{"formula": "clean Ru(0001) surface", "case": "dimethylbis(methylcyclopentadienyl)hafnium adsorbed, 1.57 nm² surface unit cell", "xc": "optB88-vdW//r²SCAN+rVV10", "remark": "not checked against measurements; the adsorbed molecule has a nearly broken bond", "adsorption energy for molecular (undissociated) adsorption, negative if favorable [eV]": -2.10}
{"formula": "bare Pt(111)", "case": "reaction MoO2(acac)2 → C10H13MoO6* + H* (by C-H scission; MoO2(acac)2 = bis(acetylacetonato)dioxomolybdenum), 1.67 nm² cell", "xc": "RPBE//r²SCAN+rVV10", "remark": "r2SCAN+rVV10 missed its lab check on barriers; its electronic state is in doubt", "E_a from the adsorbed state [eV]": 0.08, "saddle-point energy relative to the isolated reactants [eV]": 2.00}
{"formula": "bare cubic TaN(100), distorted", "case": "reaction MoOCl4 → MoOCl3* + Cl*, 1.54 nm² cell", "xc": "optB88-vdW//r²SCAN+rVV10", "remark": "r2SCAN+rVV10 missed its lab check on barriers; a bond of the adsorbed molecule is much longer than in the gas; a structure isn't fully relaxed; its electronic state is in doubt; other bonds change too; the ideal slab's distortion is peculiar to this cell", "E_a from the adsorbed state [eV]": 0.37}
{"formula": "TiN(111), with a full layer of NH in the places of the next N", "case": "reaction N-H* + MoOCl4 → N-MoOCl3* + HCl, 0.93 nm² cell", "xc": "r²SCAN+rVV10", "remark": "this method missed its lab check on barriers; its electronic state is in doubt; the path was followed in a higher electronic state; the saddle may be that of another motion", "saddle-point energy relative to the isolated reactants [eV]": -0.55}
{"formula": "Si(110) slab with one H adsorbed on each Si atom of the top layer", "case": "reaction Si-H* + Ge2H6 → Si-GeH3* + GeH4, 1.25 nm² surface unit cell", "xc": "r²SCAN+rVV10", "d_TS(H–Ge) of the bond formed in the reaction [Å]": 1.68, "d_TS(Ge–Si) of the bond formed in the reaction [Å]": 3.23, "d_TS(Si–H) of the bond cleaved in the reaction [Å]": 1.97, "Ge-Ge separation in the transition state, bond broken in the reaction [Å]": 2.79, "minimum possible magnitude of the transition state's imaginary frequency [cm^-1]": 479}
{"formula": "clean W(110) surface", "case": "HfCl4 adsorbed on a full inhibitor layer of benzoic acid (bound by PhCOOH → C7H5O2* + ½ H2; 2.0 per nm²), 1.48 nm² surface unit cell", "xc": "optB88-vdW//r²SCAN+rVV10", "remark": "not checked against measurements; the inhibitors move aside, over an unknown barrier", "adsorption energy for molecular (undissociated) adsorption, negative if favorable [eV]": -0.92}
{"formula": "clean Cu(111) surface", "case": "bis(hexafluoroacetylacetonato)copper adsorbed on a full inhibitor layer of aniline (bound by aniline → C6H6N* + ½ H2; 5.4 per nm²), less one molecule per cell,, 1.48 nm² periodic slab, gas held at 10 Pa", "xc": "transition-state theory on rev-vdW-DF2//r²SCAN+rVV10", "remark": "not checked against measurements; crowded by its periodic images; with estimated vibrations", "log10 of the equilibrium fractional coverage by the intact molecule at 250 °C, ignoring reactions": -6.8}
{"formula": "amorphous HfO₂ with 6.7 OH/nm²", "case": "reaction C6H6N* + H2O → aniline + OH* at a full inhibitor layer of aniline (bound by aniline + OH* → C6H6N* + H2O; 4.2 per nm²), 1.19 nm² surface unit cell", "xc": "rev-vdW-DF2//r²SCAN+rVV10", "remark": "r2SCAN+rVV10 missed its lab check on layers' densities and losses; one patch of a glass that a learned potential made", "ΔE_r for forming the adsorbed products from the non-interacting reactants [eV]": -0.60, "ΔE_rxn (separated reactants → separated products) [eV]": -0.23, "product desorption energy [eV]": 0.37}
{"formula": "alpha-cristobalite SiO₂(101) with 4.9 surface hydroxyls per nm² present as single silanols", "case": "reaction Ru(PhEt)(Et-chd) → Ru(PhEt)* + Et-chd (with further changes of bonds; Ru(PhEt)(Et-chd) = (1-ethyl-1,4-cyclohexadiene)(ethylbenzene)ruthenium), 1.63 nm² periodic slab, gas held at 10 Pa", "xc": "transition-state theory on optB88-vdW//r²SCAN+rVV10", "remark": "r2SCAN+rVV10 missed its lab check on sticking probabilities; a lower path may exist; other bonds change too; the saddle covers only part of the step; the saddle may be that of another motion; with estimated vibrations", "Arrhenius activation energy of the reaction from the adsorbed state at 250 °C [eV]": 1.70, "log10 of the rate constant from the adsorbed state in s⁻¹ at 250 °C": -3.7, "log10 of the reverse rate constant in s⁻¹ at 250 °C": 7.8, "log10 of the reaction probability per impingement at T = 250 °C": -12.4}
{"formula": "amorphous MoO₃, OH coverage 4.1 nm⁻² (native MoOx model)", "case": "reaction Ru(EtCp)2 → C14H17Ru* + H* (by C-H scission; Ru(EtCp)2 = bis(ethylcyclopentadienyl)ruthenium) at a full inhibitor layer of acetic acid (bound by AcOH + OH* → C2H3O2* + H2O; 4.1 per nm²), 1.46 nm² periodic slab, gas held at 10 Pa", "xc": "transition-state theory on HSE06-D3(BJ)//r²SCAN+rVV10", "remark": "not checked against measurements; a structure isn't fully relaxed; its electronic state is in doubt; one patch of a glass that a learned potential made; other bonds change too; the reference layer relaxed to a lower form; with estimated vibrations", "Arrhenius activation energy of the reaction from the adsorbed state at 250 °C [eV]": 0.43, "log10 of the rate constant from the adsorbed state in s⁻¹ at 250 °C": 8.2}
{"formula": "amorphous Si3N4 with 4.3 F and 4.3 NH per nm²", "case": "reaction Mo(PhEt)2 → Mo(PhEt)* + PhEt (Mo(PhEt)2 = bis(ethylbenzene)molybdenum), 1.16 nm² cell", "xc": "rev-vdW-DF2//r²SCAN+rVV10", "remark": "not checked against measurements; a structure isn't fully relaxed; its edge-sharing tetrahedra may be unusually reactive; one patch of a glass that a learned potential made; the slab has a lower form", "ΔE_rxn (separated reactants → separated products) [eV]": 1.15}
{"formula": "amorphous Al₂O₃ at 7.2 OH per nm² with surface O-MoOF₃* formed via O-H* + MoOF₄ → O-MoOF₃* + HF", "case": "reaction MoOF3* + H2 → MoHOF2* + HF, 1.11 nm² surface unit cell", "xc": "r²SCAN+rVV10", "remark": "one patch of a glass that a learned potential made; the slab has a lower form", "d_TS(H–F) of the bond formed in the reaction [Å]": 1.15, "d_TS(Mo–H) of the bond formed in the reaction [Å]": 1.92, "H-H separation in the transition state, bond broken in the reaction [Å]": 1.01, "d_TS(Mo–F) of the bond cleaved in the reaction [Å]": 2.46, "minimum possible magnitude of the transition state's imaginary frequency [cm^-1]": 481, "zero-point correction to the TS energy referenced to the separated reactants [eV]": 0.12}
{"formula": "clean Mo(110) surface", "case": "reaction Mo(CO)6 → Mo(CO)5* + CO* at a full inhibitor layer of diethyl sulfide (bound by Et2S → C2H5S* + C2H5*; 2.6 per nm²), 1.54 nm² surface unit cell", "xc": "r²SCAN+rVV10", "remark": "other bonds change too; the inhibitors move aside, over an unknown barrier", "Bader net atomic charge of the reacting C at the saddle point [e]": 0.01}
{"formula": "wurtzite CoO(0001) with 5.7 bridging OH per nm² (a model of cobalt's native oxide)", "case": "reaction [C4H9O3P]* + MoO2Cl2 → Cl* + [C4H9O3P]MoO2Cl* at a full inhibitor layer of butylphosphonic acid (bound by BuPO3H2 → PC4H10O3* + H*; 2.8 per nm²), less one molecule per cell,, 1.40 nm² cell, gas at 10 Pa", "xc": "transition-state theory on optB88-vdW//r²SCAN+rVV10", "remark": "not checked against measurements; other bonds change too; the product can fall back, so it assumes a further step that takes 1 s; this method nearly closes the oxide's gap; with estimated vibrations", "common logarithm of the net per-site reaction rate in s⁻¹ at 250 °C, competition from other reactions ignored": -3.8, "common logarithm of the net per-site reaction rate in s⁻¹ at 400 °C, competition from other reactions ignored": -2.8, "common logarithm of the net per-site reaction rate in s⁻¹ at 550 °C, competition from other reactions ignored": -3.3}